With HSE, we obtain for a neutral Co-on-Au antisite in ZrCo<sub>4</sub>Au (#216) (simulation box of 24 atoms) a density of states within about 0.4 eV of the Fermi level of 0.440 states/eV per atom, a spin polarisation near the Fermi level of -32.79 %, a net spin moment of the cell of 30.2 μB and a largest spin moment on one atom of 2.074 μB.
With HSE, we obtain for LaPdGa<sub>2</sub>Si (#5) a density of states within about 0.4 eV of the Fermi level of 0.211 states/eV per atom.
Calculations on W<sub>4</sub>MoO<sub>12</sub> (#139) with vdW-DF2 yield a density of states within about 0.4 eV of the Fermi level of 0.379 states/eV per atom, a spin polarisation near the Fermi level of -17.61 % and a largest spin moment on one atom of 0.777 μB.
With HSE, we obtain for a neutral Ag vacancy (next to 6 Ag and 8 Sc) in Sc6Ag5Cu (Immm) (24-atom cell) a density of states within about 0.4 eV of the Fermi level of 0.597 states/eV per atom.
With GGA-PBEsol, we obtain for the neutral P self-interstitial in Ni<sub>12</sub>P<sub>5</sub> (#2) (simulation box of 34 atoms) a density of states within about 0.4 eV of the Fermi level of 0.549 states/eV per atom.
With SOGGA, we obtain for a substitutional W impurity at the Nb site in a sheet of Nb<sub>3</sub>Br<sub>8</sub> (triniobium octabromide) (1 out of 9) (remark: doubtful: the average over energy may be far from the value at the Fermi level itself, and can even change the other way) a density of states within about 0.4 eV of the Fermi level of 0.235 states/eV per atom.
With DFT-LDA, we obtain for Mn<sub>3</sub>Ge<sub>2</sub> (#166) a density of states within about 0.4 eV of the Fermi level of 1.301 states/eV per atom, a spin polarisation near the Fermi level of 21.12 % and a largest spin moment on one atom of 1.690 μB.
Calculations on Ca<sub>2</sub>Au<sub>4</sub>AgGa<sub>3</sub> (#115) with GGA-PBEsol yield a density of states within about 0.4 eV of the Fermi level of 0.403 states/eV per atom.
With HSE, we obtain for a substitutional In impurity at the Al site (5-fold site) in LaAl<sub>3</sub>Si (#107) (1 out of 15) a density of states within about 0.4 eV of the Fermi level of 0.353 states/eV per atom.
Calculations on a substitutional Ni impurity at the Pt site (5-fold site) in SrPt<sub>3</sub>Ga<sub>4</sub> (#123) (with 16.7% nickel) with r²SCAN yield a density of states within about 0.4 eV of the Fermi level of 0.440 states/eV per atom.
Calculations on a substitutional Sc impurity at the Ta site (next to 3 Au, 1 Ta and 12 V) in Ta<sub>3</sub>V<sub>8</sub>Au (#156) (with 16.7% scandium) with GGA-PBEsol yield a density of states within about 0.4 eV of the Fermi level of 1.028 states/eV per atom.
Calculations on D022 niobium trialuminide with r²SCAN yield a density of states within about 0.4 eV of the Fermi level of 0.157 states/eV per atom.
Calculations on a substitutional W impurity at the Si site in ε-FeSi-type nickel monosilicide (1 out of 16) with HSE yield a density of states within about 0.4 eV of the Fermi level of 0.297 states/eV per atom.
Calculations on the neutral H interstitial in LaAl<sub>3</sub>Ge<sub>2</sub> (#194) (simulation box of 48 atoms) with r2SCAN+rVV10 yield a density of states within about 0.4 eV of the Fermi level of 0.375 states/eV per atom.
Calculations on a substitutional Cd impurity at the Al site in InAl<sub>2</sub> (#164) (1 out of 18) with AM05 yield a density of states within about 0.4 eV of the Fermi level of 0.406 states/eV per atom.
Calculations on a substitutional Sn impurity at the Ti site in Hf<sub>5</sub>TiN<sub>6</sub> (#187) (1 out of 4) with SOGGA yield a density of states within about 0.4 eV of the Fermi level of 0.276 states/eV per atom.
Calculations on Mn<sub>3</sub>ReAl<sub>2</sub> (#38) with r²SCAN yield a density of states within about 0.4 eV of the Fermi level of 0.685 states/eV per atom and an energy of mixing from Mn2Al and Re2Al in the I4/mmm structure of 19.34 meV/atom.
Calculations on a substitutional Y impurity at the Ba site (site 2 of 2) in nine-layer rhombohedral barium ruthenium trioxide (1 out of 6) with r²SCAN yield a density of states within about 0.4 eV of the Fermi level of 0.564 states/eV per atom.
Calculations on TiNbMoCo (#216) with GGA-PBEsol yield a density of states within about 0.4 eV of the Fermi level of 0.702 states/eV per atom.
With HSE, we obtain for a neutral missing La atom (site 2 of 5) in La<sub>12</sub>AgAl<sub>3</sub> (#123) (simulation box of 32 atoms) a density of states within about 0.4 eV of the Fermi level of 1.042 states/eV per atom.
With r²SCAN, we obtain for HfTaB<sub>4</sub> (#191) a density of states within about 0.4 eV of the Fermi level of 0.222 states/eV per atom.
With r²SCAN, we obtain for CrPd12Sn3 (P4/mmm) a density of states within about 0.4 eV of the Fermi level of 0.631 states/eV per atom, a spin polarisation near the Fermi level of 30.50 % and a largest spin moment on one atom of 3.502 μB.
With TASK, we obtain for a neutral S-on-Se antisite (site 5 of 5) in TaSn<sub>2</sub>SSe<sub>5</sub> (#156) (simulation box of 36 atoms) a density of states within about 0.4 eV of the Fermi level of 0.228 states/eV per atom.
With HISS, we obtain for a substitutional In impurity at the Zn site (site 3 of 3) in Sr<sub>2</sub>Pd<sub>4</sub>Zn<sub>5</sub> (#69) (1 out of 15) a density of states within about 0.4 eV of the Fermi level of 0.302 states/eV per atom.
With DFT-LDA, we obtain for CaCo3B2 (P6/mmm) a density of states within about 0.4 eV of the Fermi level of 0.521 states/eV per atom.
Calculations on Ta<sub>3</sub>MoS<sub>7</sub>Se (#160) with HSE06+D3(BJ) yield a density of states within about 0.4 eV of the Fermi level of 0.436 states/eV per atom.
Calculations on a neutral missing Ti atom in Ti<sub>2</sub>W (#164) (simulation box of 27 atoms) with r²SCAN yield a density of states within about 0.4 eV of the Fermi level of 1.287 states/eV per atom.
Calculations on a neutral missing Co atom in CoCuAl (#11) (simulation box of 24 atoms) with GGA-PBEsol yield a density of states within about 0.4 eV of the Fermi level of 0.735 states/eV per atom, a spin polarisation near the Fermi level of -45.53 %, a net spin moment of the cell of 8.289 μB and a largest spin moment on one atom of 1.330 μB.
Calculations on a neutral missing Sc atom (site 3 of 3) in Sc<sub>5</sub>SiS<sub>5</sub> (#12) (simulation box of 44 atoms) with DFT-LDA yield a density of states within about 0.4 eV of the Fermi level of 0.180 states/eV per atom.
Calculations on Hf4NbN5 (I4/m) with HSE12 yield a density of states within about 0.4 eV of the Fermi level of 0.192 states/eV per atom.
Calculations on a neutral missing As atom in CsCuAs (#12) (simulation box of 36 atoms) with r2SCAN+SOC yield a density of states within about 0.4 eV of the Fermi level of 0.503 states/eV per atom.
With HSE, we obtain for a neutral Zn-on-Sr antisite (7-fold site) in Sr<sub>3</sub>Zn<sub>3</sub>Al (#2) (simulation box of 28 atoms) a density of states within about 0.4 eV of the Fermi level of 0.536 states/eV per atom.